Calculated properties

MgNi5AsP (space group C2/c, monoclinic)
functional: HSE03
remark: doubtful: it includes the strain energy of another functional's geometry
formation energy referenced to the Immm phases of MgNi5P2 and MgNi5As2: 5.573 meV per atom